Calculated properties

ordered Ta0.5Nb0.5N (Pm), uniaxial [100] strain of +1% by PET-OMat-S (machine-learned potential) -> volume 11.7 Å³/atom
PtNi2GeSi2 (Pmm2), pressurized to 8 GPa by DFT (PBE) -> density of states within about 0.4 eV of the Fermi level 0.269 states/eV per atom
Co3Sn2Te2 (R-3m) by SevenNet-0 (machine-learned potential) -> elastic constant C44 52.71 GPa, Poisson's ratio (Hill average) 0.350, longitudinal speed of sound in a polycrystal 4.457 km/s, transverse speed of sound in a polycrystal 2.142 km/s, elastic Debye temperature 269.9 K
Ru2Pd5Ge2Si2 (P3m1) by DFT (PBEsol) -> volume 14.9 Å³/atom